First-principles data

Within r²SCAN+rVV10, the etch step *AgCl + *Cl → AgCl2(g) (the Ag is an adatom, and takes Cl from the terrace) on Ag(111) + 3.5 Cl nm⁻² (terrace) (simulation cell with a 1.15 nm² cross-section parallel to the surface) (remark: the open-shell product is less sure) is found to have a zero-point correction to the reaction energy (to the separated products) of -0.01 eV.
Within r²SCAN+rVV10 on rescaled rev-vdW-DF2 geometries, titanium replacing one silicon atom in the topmost atomic plane of the nickel/silicon-terminated (111) surface of NiSi (unit cell with b < a < c) (remark: the same calculation in rev-vdW-DF2 missed its lab check on pure metals) is found to have a substitution energy (Ti taken from solid Ti, Si returned to solid Si) of 0.11 eV and a segregation energy (from the like site 4.9 Å deep, negative if this site is favored) of -0.40 eV.
Within r2SCAN meta-GGA, an O vacancy (charge +1; the missing O was bonded to 3 In and 1 Ga; nearest metals Ga at 1.8 Å, In at 2.3 Å, In at 2.4 Å, In at 3.2 Å and In at 3.7 Å) in a-In-Ga-O (cation ratio In:Ga = 3:1) (remark: not checked against measurements; a learned potential made the glass; it may ionize in a larger cell; this form is never the stable one in HSE06) is found to have a standard deviation of the whole ESR pattern from In, Ga and H hyperfine splittings of 73.4 mT, a standard deviation of the whole ESR pattern from In, Ga and H hyperfine splittings (without the nucleus that adds most) of 45.2 mT and a participation ratio of the spin (as a share of a cell of about 180 atoms) of 0.057.
the gas-phase dissociation SiMe2(CF3) → SiMe2 + CF3 was studied in r²SCAN-D4//ωB97X-D3(BJ) (remark: not checked against measurements), where its bond dissociation energy at 0 K equals 2.81 eV.
Within r2SCAN meta-GGA, an H atom (neighbours In at 1.86 Å (which has 5 O), In at 2.09 Å (4 O); nearest O at 2.53 and 2.59 Å) at interstitial H (charge -1; as H on metal; nearest metals In at 1.9 Å, In at 2.1 Å, Ga at 3.1 Å, Ga at 3.1 Å and Zn at 3.4 Å) in low-density amorphous InGaZnO4 (5.24 g/cm³) (remark: such values missed their lab check, which had only other elements; a learned potential made the glass; usually not the lowest form at this charge) is found to have a quadrupole coupling C_Q of ²H of 0.032 MHz and a field-gradient asymmetry η of 0.87.
Within ωB97M-V//r²SCAN+rVV10, acetylacetone (enol) adsorbed on bare anatase TiO2(101) (non-dissociative adsorption, θ = 0.86 nm⁻²) is found to have an adsorption energy (negative if bound) of -1.35 eV.
Within PBE0-D3(BJ)//ωB97X-D3(BJ), the gas-phase dissociative electron attachment e⁻ + i-C3F7I → CF3CFICF2 + F⁻ (parent molecule: heptafluoro-2-iodopropane) (remark: not checked against measurements) is found to have a thermochemical threshold energy at 0 K of 1.74 eV.
a P4mm BaTiO3(001) ferroelectric capacitor with SrO-terminated SrRuO3(001) top and bottom electrodes in short circuit (abrupt interfaces, cubic perovskite SrRuO3 strained to match a single-domain, TiO2-terminated film of 17 cation planes, biaxial film strain -2%) was studied in TASK on r²SCAN+rVV10 geometries (remark: the same calculation in HSE06 missed its lab check; sensitive to spin; a band edge is near the Fermi level in r2SCAN+rVV10, so carriers may spill into the film), where its electron barrier (interface that the polarization points away from) equals 1.60 eV, its electron barrier (interface that the polarization points toward) equals 0.24 eV, its hole barrier (interface that the polarization points away from) equals 1.06 eV and its hole barrier (interface that the polarization points toward) equals 2.43 eV.
Within RPBE, Mo on Ru's site in B2 RuAl [Pm-3m] (remark: not checked against measurements) is found to have a relaxation volume of 3.9 Å³, a slope of the formation energy with tensile biaxial strain in the (001) plane of -50 meV/% and a slope of the formation energy with tensile strain under uniaxial stress along [100] of -17 meV/%.
Within transition-state theory on optB88-vdW//r²SCAN+rVV10, (tert-butylimido)tris(dimethylamido)tantalum adsorbed on methyl-functionalized amorphous SiO2 (model of SiOCH) with 2.8 Si-CH3/nm² and 1.4 OH/nm² (cell footprint 1.45 nm²) (remark: not checked against measurements; one patch of a glass that a learned potential made; the slab may have a lower form) is found to have a Arrhenius activation energy of molecular desorption (250 °C) of 1.13 eV, a log10 of the rate constant of molecular desorption in s⁻¹ (150 °C) of 8.5, a log10 of the rate constant of molecular desorption in s⁻¹ (250 °C) of 11.1 and a log10 of the rate constant of molecular desorption in s⁻¹ (350 °C) of 12.9.
gaseous MnS (name: manganese monosulfide) was studied in ωB97M-V//ωB97X-D3(BJ) (remark: spin-contaminated), where its S 3p share of the orbital emptied by vertical ionization equals 92 %, its share of the orbital emptied by vertical ionization that lies outside the free atoms' occupied shells equals 5 % and its root-mean-square radius of the orbital emptied by vertical ionization equals 1.5 Å.
the gas-phase reaction Sc(MeCp)3 + H2O → Sc(MeCp)2(OH) + MeCpH was studied in transition-state theory on r²SCAN-D4//PBE0-D3(BJ) (remark: not checked against measurements; the reactants first form a complex; the barrier from the reactants' complex may be much higher), where its log10 of the rate per molecule in s⁻¹ under 100 Pa of the co-reactant (200 °C) equals 6.9, its log10 of the rate per molecule in s⁻¹ under 100 Pa of the co-reactant (300 °C) equals 6.1 and its log10 of the rate per molecule in s⁻¹ under 100 Pa of the co-reactant (400 °C) equals 5.6.